Calculated properties

1. (Al, Ta) co-doped monoclinic HfO2 (P21/c) with 6.25% Al and 6.25% Ta on the cation sites, 0 GPa, Hf28Al2Ta2O64 quasirandom supercell, single configuration: HSE06 hybrid DFT (remark: not checked against measurements) theoretical energy band gap (counting any defect levels) 5.32 eV